First-principles data

r²SCAN run on AlGaPN in I-4m2 finished: computed energy band gap = 0.0 eV
r²SCAN+D3(BJ) run on AgAuAl2O4 in P-6m2 finished: formation energy per atom = -2.2 eV/atom
r²SCAN run on Cd2O4Ti in C2/m, no. 12 finished: crystal density = 6.641 g/cm^3, mean nearest-neighbour distance = 2.020 angstrom, unit-cell parameter a = 10.68 angstrom, cell parameter along the b axis = 3.105 angstrom, cell length c = 5.739 angstrom, β (conventional cell) = 117.8 deg
r²SCAN run on AgCa2CuLa2P4 in Cm, no. 8 finished: m_h* (harmonic average over directions) = 0.377 mₑ